Simulation summary

GFN1-xTB (tight binding) gives SnSi4C5 (space group #160) an effective mass of electrons of 0.62 m_0. PET-OMat-S (machine-learned potential) gives Sc5RuN6 (space group #164) an elastic stiffness coefficient c44 of 145.9 GPa, a VRH Poisson's ratio of 0.272, a longitudinal acoustic velocity (polycrystalline average) of 8.387 km/s, a polycrystalline transverse sound velocity of 4.694 km/s and a θD^el of 696.2 K.